## reactant complex of the gas-phase silylation Mo(N(CH3)2)4 + SiH2Cl2 → Mo(N(CH3)2)3(SiHCl2) + HN(CH3)2, calculated as a singlet
ωB97X-D3(BJ) results
Mo-N bond length (bond that breaks during the reaction): 2.13 Å
Mayer bond order of the Mo–N bond broken in the reaction: 0.53
H-Si bond length (bond that breaks during the reaction): 1.48 Å
Mayer bond order of the H–Si bond broken in the reaction: 0.93
r_Mo–Si (bond formed during the reaction): 3.20 Å
Mayer bond index of the Mo-Si bond that the reaction creates: 0.06